First-principles data

harmonic transition-state theory on RPBE//rev-vdW-DF2 gives the reaction Ir(acac)* → Ir(CH3C(O)CHC(CH2)O)* + H* on Si-terminated IrSi(011) (axes b < a < c) (acac: acetylacetonate) a log10 of the rate constant of the forward reaction in s⁻¹ at 200 °C of 4.0, a log10 of the rate constant of the forward reaction in s⁻¹ at 300 °C of 5.4, a log10 of the rate constant of the forward reaction in s⁻¹ at 400 °C of 6.4 and a common logarithm of the rate constant of the back reaction in s⁻¹ per site, at 300 °C and unit coverages of 7.0.
harmonic transition-state theory on optB88-vdW//rev-vdW-DF2 predicts that the surface step H2O* + Cl* ⟶ HCl* + OH* on tetragonal WSi2(112) terminated by Si (remark: the same calculation in rev-vdW-DF2 missed its lab check on barriers; a lower minimum lies just before the saddle) has a lg(k_f/s⁻¹) at 200 °C, site-normalised, unit coverages of 10.4, a lg(k_f/s⁻¹) at 300 °C, site-normalised, unit coverages of 10.6 and a lg(k_f/s⁻¹) at 400 °C, site-normalised, unit coverages of 10.8.
harmonic transition-state theory on r2SCAN+rVV10//rev-vdW-DF2 gives the reaction Al(C2H5)* → Al* + C2H5* on Al/Sc-terminated Al3Sc(111) (remark: the same calculation in rev-vdW-DF2 missed its lab check on barriers) a log10 of the rate constant of the forward reaction in s⁻¹ at 200 °C of -0.3, a log10 of the rate constant of the forward reaction in s⁻¹ at 300 °C of 2.0, a log10 of the rate constant of the forward reaction in s⁻¹ at 400 °C of 3.7 and a common logarithm of the rate constant of the back reaction in s⁻¹ per site, at 300 °C and unit coverages of 4.5.
harmonic transition-state theory on r2SCAN+rVV10//rev-vdW-DF2 predicts that H loss from adsorbed CH3C(CH2)CH3 to give CH3C(CH2)CH2* and H* on β-Mo2N(001) with Mo/N termination (remark: the same calculation in rev-vdW-DF2 missed its lab check on barriers) has a log10 of the rate constant of the forward reaction in s⁻¹ at 200 °C of 8.9, a log10 of the rate constant of the forward reaction in s⁻¹ at 300 °C of 9.6, a log10 of the rate constant of the forward reaction in s⁻¹ at 400 °C of 10.0, a common logarithm of the rate constant of the back reaction in s⁻¹ per site, at 300 °C and unit coverages of 5.3 and a log10 of the reaction probability per gas-surface collision at 300 °C of 0.0.
harmonic transition-state theory on r2SCAN+rVV10//rev-vdW-DF2 gives the elementary step SiH3N(CH3)2* → N(CH3)2* + SiH3* on Ni-terminated δ-phase Ni2Si(100) (b < a < c setting) (remark: the same calculation in rev-vdW-DF2 missed its lab check on barriers; it probably has a faster way to split) a log10 of the rate constant of the forward reaction in s⁻¹ at 200 °C of 3.0, a log10 of the rate constant of the forward reaction in s⁻¹ at 300 °C of 4.7, a log10 of the rate constant of the forward reaction in s⁻¹ at 400 °C of 6.0, a common logarithm of the rate constant of the back reaction in s⁻¹ per site, at 300 °C and unit coverages of 1.2 and a log10 of the reaction probability per gas-surface collision at 300 °C of 0.0.
harmonic transition-state theory on RPBE//rev-vdW-DF2 gives HCOOH* dissociation into HCO* and OH* on Ru(10-11) a log10 of the rate constant of the forward reaction in s⁻¹ at 200 °C of 12.6, a log10 of the rate constant of the forward reaction in s⁻¹ at 300 °C of 12.8, a log10 of the rate constant of the forward reaction in s⁻¹ at 400 °C of 12.9, a common logarithm of the rate constant of the back reaction in s⁻¹ per site, at 300 °C and unit coverages of 2.9 and a log10 of the reaction probability per gas-surface collision at 300 °C of -5.4.
harmonic transition-state theory on r2SCAN+rVV10//rev-vdW-DF2 gives the surface reaction SiH2I2(a) → SiHI2(a) + H(a) on the Si termination of HfSi(210) (unit cell axes b < c < a) (remark: the same calculation in rev-vdW-DF2 missed its lab check on barriers; it probably has a faster way to split) a log10 of the rate constant of the forward reaction in s⁻¹ at 200 °C of 11.1, a log10 of the rate constant of the forward reaction in s⁻¹ at 300 °C of 11.4, a log10 of the rate constant of the forward reaction in s⁻¹ at 400 °C of 11.7 and a log10 of the reaction probability per gas-surface collision at 300 °C of 0.0.
harmonic transition-state theory on RPBE//rev-vdW-DF2 predicts that CHCHCHCCO* dissociation into CHCHCH* and CCO* on Cu(111) has a log10 of the rate constant of the forward reaction in s⁻¹ at 200 °C of 4.6, a log10 of the rate constant of the forward reaction in s⁻¹ at 300 °C of 6.1, a log10 of the rate constant of the forward reaction in s⁻¹ at 400 °C of 7.1 and a common logarithm of the rate constant of the back reaction in s⁻¹ per site, at 300 °C and unit coverages of 7.2.
harmonic transition-state theory on r2SCAN+rVV10//rev-vdW-DF2 gives the bond scission of adsorbed CHCHCH2O that gives CCHCH2O* and H* on cobalt (0001) (remark: the same calculation in rev-vdW-DF2 missed its lab check on barriers) a log10 of the rate constant of the forward reaction in s⁻¹ at 200 °C of 11.6, a log10 of the rate constant of the forward reaction in s⁻¹ at 300 °C of 11.9, a log10 of the rate constant of the forward reaction in s⁻¹ at 400 °C of 12.1 and a common logarithm of the rate constant of the back reaction in s⁻¹ per site, at 300 °C and unit coverages of 8.1.
harmonic transition-state theory on r2SCAN+rVV10//rev-vdW-DF2 predicts that the bond scission of adsorbed O3 that gives O2* and O* on iridium (211) (remark: the same calculation in rev-vdW-DF2 missed its lab check on barriers; a stray imaginary mode, so a lower structure may lie near; it probably has a faster way to split; no saddle, as the path falls straight to the products) has a log10 of the rate constant of the forward reaction in s⁻¹ at 200 °C of 12.2, a log10 of the rate constant of the forward reaction in s⁻¹ at 300 °C of 12.2 and a log10 of the rate constant of the forward reaction in s⁻¹ at 400 °C of 12.2.
harmonic transition-state theory on optB88-vdW//rev-vdW-DF2 gives the elementary step CH3NH* → CH2NH* + H* at the Al/Ni-terminated (110) surface of NiAl (remark: the same calculation in rev-vdW-DF2 missed its lab check on barriers) a log10 of the rate constant of the forward reaction in s⁻¹ at 200 °C of 2.1, a log10 of the rate constant of the forward reaction in s⁻¹ at 300 °C of 3.9, a log10 of the rate constant of the forward reaction in s⁻¹ at 400 °C of 5.2 and a common logarithm of the rate constant of the back reaction in s⁻¹ per site, at 300 °C and unit coverages of 7.3.
harmonic transition-state theory on optB88-vdW//rev-vdW-DF2 gives adsorbed TiF4 + adsorbed H → adsorbed TiF3 + adsorbed HF on Al-terminated Al3Ti(110) (remark: the same calculation in rev-vdW-DF2 missed its lab check on barriers; the saddle is only one stage's, and another may be higher; DFT didn't follow the whole path) a lg(k_f/s⁻¹) at 200 °C, site-normalised, unit coverages of -11.4, a lg(k_f/s⁻¹) at 300 °C, site-normalised, unit coverages of -6.7, a lg(k_f/s⁻¹) at 400 °C, site-normalised, unit coverages of -3.5 and a common logarithm of the rate constant of the back reaction in s⁻¹ per site, at 300 °C and unit coverages of 11.2.
harmonic transition-state theory on RPBE//rev-vdW-DF2 gives the bond scission of adsorbed SiHOH that gives SiOH* and H* on molybdenum (321) a log10 of the rate constant of the forward reaction in s⁻¹ at 200 °C of 13.0, a log10 of the rate constant of the forward reaction in s⁻¹ at 300 °C of 13.1, a log10 of the rate constant of the forward reaction in s⁻¹ at 400 °C of 13.1 and a common logarithm of the rate constant of the back reaction in s⁻¹ per site, at 300 °C and unit coverages of 10.1.
harmonic transition-state theory on r2SCAN+rVV10//rev-vdW-DF2 predicts that AlH(CH3)2* + TiBr4* -> AlH(CH3)2Br* + TiBr3* on γ-TiAl(110) with Al termination (remark: the same calculation in rev-vdW-DF2 missed its lab check on barriers; the energy of spin polarization is rev-vdW-DF2's; the barrier may be too low, as DFT didn't follow the whole path; the slab's lower magnetic state isn't used) has a lg(k_f/s⁻¹) at 200 °C, site-normalised, unit coverages of -3.8, a lg(k_f/s⁻¹) at 300 °C, site-normalised, unit coverages of -0.9 and a lg(k_f/s⁻¹) at 400 °C, site-normalised, unit coverages of 1.1.
harmonic transition-state theory on r2SCAN+rVV10//rev-vdW-DF2 predicts that the surface reaction CCHCHCCHC(ads) → CHCCHCHC(ads) + C(ads) on iodine-covered Rh(111) (3.0 I atoms/nm²) (A = 1.01 nm²) (remark: the same calculation in rev-vdW-DF2 missed its lab check on clean surfaces' barriers; the slab's lower magnetic state isn't used) has a log10 of the rate constant of the forward reaction in s⁻¹ at 200 °C of -1.2, a log10 of the rate constant of the forward reaction in s⁻¹ at 300 °C of 1.2, a log10 of the rate constant of the forward reaction in s⁻¹ at 400 °C of 3.0 and a common logarithm of the rate constant of the back reaction in s⁻¹ per site, at 300 °C and unit coverages of 0.0.
harmonic transition-state theory on rev-vdW-DF2 gives the reaction cyclo[CH2CH2CH2CH2CHCH]* → cyclo[CH2CH2CH2CHCHCH]* + H* on Si-terminated C49-TiSi2(021) (axes a < c < b) (remark: this method missed its lab check on barriers) a log10 of the rate constant of the forward reaction in s⁻¹ at 200 °C of 3.7, a log10 of the rate constant of the forward reaction in s⁻¹ at 300 °C of 5.4, a log10 of the rate constant of the forward reaction in s⁻¹ at 400 °C of 6.7 and a log10 of the reaction probability per gas-surface collision at 300 °C of -2.5.
harmonic transition-state theory on RPBE//rev-vdW-DF2 gives the reaction MoOI4* → MoI4* + O* on Si-terminated hexagonal MoSi2(10-11) (remark: the saddle has no imaginary mode on a rigid slab; further bonds break past the saddle) a log10 of the rate constant of the forward reaction in s⁻¹ at 200 °C of 9.7, a log10 of the rate constant of the forward reaction in s⁻¹ at 300 °C of 10.2, a log10 of the rate constant of the forward reaction in s⁻¹ at 400 °C of 10.5 and a log10 of the reaction probability per gas-surface collision at 300 °C of 0.0.
harmonic transition-state theory on RPBE//rev-vdW-DF2 predicts that the reaction Ta(NH)Br2* → TaBr2* + NH* on N-terminated ε-TaN(10-11) (remark: the saddle has no imaginary mode on a rigid slab) has a log10 of the rate constant of the forward reaction in s⁻¹ at 200 °C of 1.3, a log10 of the rate constant of the forward reaction in s⁻¹ at 300 °C of 3.2, a log10 of the rate constant of the forward reaction in s⁻¹ at 400 °C of 4.6 and a common logarithm of the rate constant of the back reaction in s⁻¹ per site, at 300 °C and unit coverages of 7.4.
harmonic transition-state theory on r2SCAN+rVV10//rev-vdW-DF2 gives the reaction SiClF2* → SiClF* + F* on Ni/Si-terminated NiSi(111) (remark: the same calculation in rev-vdW-DF2 missed its lab check on barriers) a log10 of the rate constant of the forward reaction in s⁻¹ at 200 °C of 5.9, a log10 of the rate constant of the forward reaction in s⁻¹ at 300 °C of 7.0, a log10 of the rate constant of the forward reaction in s⁻¹ at 400 °C of 7.8 and a common logarithm of the rate constant of the back reaction in s⁻¹ per site, at 300 °C and unit coverages of 3.3.
harmonic transition-state theory on r2SCAN+rVV10//rev-vdW-DF2 predicts that Al(CH3)* + H* → Al* + CH4* on the Ni(111) surface (remark: the same calculation in rev-vdW-DF2 missed its lab check on barriers) has a lg(k_f/s⁻¹) at 200 °C, site-normalised, unit coverages of -8.4, a lg(k_f/s⁻¹) at 300 °C, site-normalised, unit coverages of -4.7, a lg(k_f/s⁻¹) at 400 °C, site-normalised, unit coverages of -2.1 and a common logarithm of the rate constant of the back reaction in s⁻¹ per site, at 300 °C and unit coverages of 1.7.
harmonic transition-state theory on optB88-vdW//rev-vdW-DF2 gives the reaction WCl5* + BH2* → WCl4* + BH2Cl* on W(110) (remark: the same calculation in rev-vdW-DF2 missed its lab check on barriers; only an estimate, as no saddle converged) a lg(k_f/s⁻¹) at 200 °C, site-normalised, unit coverages of 10.2, a lg(k_f/s⁻¹) at 300 °C, site-normalised, unit coverages of 10.4, a lg(k_f/s⁻¹) at 400 °C, site-normalised, unit coverages of 10.5 and a common logarithm of the rate constant of the back reaction in s⁻¹ per site, at 300 °C and unit coverages of 11.1.
harmonic transition-state theory on RPBE//rev-vdW-DF2 gives the formation of surface-bound Nb(N(CH3)2)4 and N(CH3)2 fragments from adsorbed Nb(N(CH3)2)5 on the (10-12) face of NbSi2 terminated by Si atoms (remark: an earlier saddle may be higher; the reactant is unbound in this method, so this means little) a log10 of the rate constant of the forward reaction in s⁻¹ at 200 °C of 0.6, a log10 of the rate constant of the forward reaction in s⁻¹ at 300 °C of 2.3 and a log10 of the rate constant of the forward reaction in s⁻¹ at 400 °C of 3.4.
harmonic transition-state theory on r2SCAN+rVV10//rev-vdW-DF2 gives the elementary step Ti(NH3)F3* → Ti(NH2)F3* + H* at the N/Ti-terminated (100) surface of TiN (remark: the same calculation in rev-vdW-DF2 missed its lab check on barriers) a log10 of the rate constant of the forward reaction in s⁻¹ at 200 °C of 7.7, a log10 of the rate constant of the forward reaction in s⁻¹ at 300 °C of 8.3, a log10 of the rate constant of the forward reaction in s⁻¹ at 400 °C of 8.8 and a common logarithm of the rate constant of the back reaction in s⁻¹ per site, at 300 °C and unit coverages of -0.2.
harmonic transition-state theory on optB88-vdW//rev-vdW-DF2 gives the reaction SiH3CH3* → CH3* + SiH3* on Si-terminated ZrSi2(021) (axes c < a < b) (remark: the same calculation in rev-vdW-DF2 missed its lab check on barriers) a log10 of the rate constant of the forward reaction in s⁻¹ at 200 °C of -0.1, a log10 of the rate constant of the forward reaction in s⁻¹ at 300 °C of 1.9, a log10 of the rate constant of the forward reaction in s⁻¹ at 400 °C of 3.3, a common logarithm of the rate constant of the back reaction in s⁻¹ per site, at 300 °C and unit coverages of -7.5 and a log10 of the reaction probability per gas-surface collision at 300 °C of -9.5.
harmonic transition-state theory on rev-vdW-DF2 gives the splitting of CHNH2* into NH2* and CH* on the RuAl(100) surface with aluminum as the outermost layer (remark: this method missed its lab check on barriers) a log10 of the rate constant of the forward reaction in s⁻¹ at 200 °C of 7.5, a log10 of the rate constant of the forward reaction in s⁻¹ at 300 °C of 8.6, a log10 of the rate constant of the forward reaction in s⁻¹ at 400 °C of 9.3 and a common logarithm of the rate constant of the back reaction in s⁻¹ per site, at 300 °C and unit coverages of 0.6.
harmonic transition-state theory on optB88-vdW//rev-vdW-DF2 predicts that SiH3SiH* decomposition to SiH3* and SiH* over the Si-terminated (210) facet of TiSi (lattice parameters ordered b < c < a) (remark: the same calculation in rev-vdW-DF2 missed its lab check on barriers) has a log10 of the rate constant of the forward reaction in s⁻¹ at 200 °C of 8.4, a log10 of the rate constant of the forward reaction in s⁻¹ at 300 °C of 9.2, a log10 of the rate constant of the forward reaction in s⁻¹ at 400 °C of 9.7 and a common logarithm of the rate constant of the back reaction in s⁻¹ per site, at 300 °C and unit coverages of 10.4.
harmonic transition-state theory on r2SCAN+rVV10//rev-vdW-DF2 gives the surface reaction OH_ads → H_ads + O_ads on the Si termination of PtSi(011) (cell parameters b < a < c) (remark: the same calculation in rev-vdW-DF2 missed its lab check on barriers) a log10 of the rate constant of the forward reaction in s⁻¹ at 200 °C of -4.3, a log10 of the rate constant of the forward reaction in s⁻¹ at 300 °C of -1.4 and a log10 of the rate constant of the forward reaction in s⁻¹ at 400 °C of 0.6.
harmonic transition-state theory on optB88-vdW//rev-vdW-DF2 predicts that the reaction RuCl(CO)* → Ru(CO)* + Cl* on Ru/Si-terminated CsCl-type RuSi(110) (remark: the same calculation in rev-vdW-DF2 missed its lab check on barriers) has a log10 of the rate constant of the forward reaction in s⁻¹ at 200 °C of 3.6, a log10 of the rate constant of the forward reaction in s⁻¹ at 300 °C of 5.2, a log10 of the rate constant of the forward reaction in s⁻¹ at 400 °C of 6.4 and a common logarithm of the rate constant of the back reaction in s⁻¹ per site, at 300 °C and unit coverages of 11.9.
harmonic transition-state theory on r2SCAN+rVV10//rev-vdW-DF2 predicts that the reaction CHCCHCC* → CHCC* + CHC* on Al/Co-terminated CoAl(110) (remark: the same calculation in rev-vdW-DF2 missed its lab check on barriers; the slab's lower magnetic state isn't used) has a log10 of the rate constant of the forward reaction in s⁻¹ at 200 °C of -4.0, a log10 of the rate constant of the forward reaction in s⁻¹ at 300 °C of -1.0, a log10 of the rate constant of the forward reaction in s⁻¹ at 400 °C of 1.2 and a common logarithm of the rate constant of the back reaction in s⁻¹ per site, at 300 °C and unit coverages of 5.7.
harmonic transition-state theory on r2SCAN+rVV10//rev-vdW-DF2 predicts that the reaction cyclo[CH(SiI3)CHCHCHCH]* → (Cp)* + SiI3* on Si-terminated NiSi2(111) (remark: the same calculation in rev-vdW-DF2 missed its lab check on barriers; a lower path, on which other bonds change too, may exist) has a log10 of the rate constant of the forward reaction in s⁻¹ at 200 °C of -3.8, a log10 of the rate constant of the forward reaction in s⁻¹ at 300 °C of -0.5, a log10 of the rate constant of the forward reaction in s⁻¹ at 400 °C of 1.8, a common logarithm of the rate constant of the back reaction in s⁻¹ per site, at 300 °C and unit coverages of -5.1 and a log10 of the reaction probability per gas-surface collision at 300 °C of -4.8.
harmonic transition-state theory on rev-vdW-DF2 gives the step in which adsorbed MoCl5 and adsorbed SiCl3 react to give adsorbed MoCl4 and adsorbed SiCl4 on Si-terminated Mo3Si(110) (remark: this method missed its lab check on barriers) a lg(k_f/s⁻¹) at 200 °C, site-normalised, unit coverages of 5.2, a lg(k_f/s⁻¹) at 300 °C, site-normalised, unit coverages of 6.8 and a lg(k_f/s⁻¹) at 400 °C, site-normalised, unit coverages of 7.8.
harmonic transition-state theory on r2SCAN+rVV10//rev-vdW-DF2 predicts that the reaction Al(N(CH3)2)Cl2* → AlCl2* + N(CH3)2* on Al-terminated θ-CuAl2(001) (remark: the same calculation in rev-vdW-DF2 missed its lab check on barriers) has a log10 of the rate constant of the forward reaction in s⁻¹ at 200 °C of 0.9, a log10 of the rate constant of the forward reaction in s⁻¹ at 300 °C of 3.1, a log10 of the rate constant of the forward reaction in s⁻¹ at 400 °C of 4.7, a common logarithm of the rate constant of the back reaction in s⁻¹ per site, at 300 °C and unit coverages of 6.4 and a log10 of the reaction probability per gas-surface collision at 300 °C of 0.0.